Simulation summary

With r2SCAN, we obtain for a Sr2PdO3(0 0 1) slab (Immm, no. 71) a valence band maximum below the vacuum level of 2.98 eV.
Calculations on LiCuSe (P4/nmm, no. 129) with HSE06 yield a computed bandgap of 2.02 eV.